Computed values

Compound, Symmetry, Method, ρ_calc [g/cm^3], Nearest-neighbor distance averaged over all atoms [Å], Cell length a [Å], Length of lattice vector c [Å], avg. NN distance at the Re site (6 neighbors) [Å]
Re4S3Se2Te3, P3m1, PBE+D3(BJ), 9.701, 2.517, 3.275, 25.46, 2.548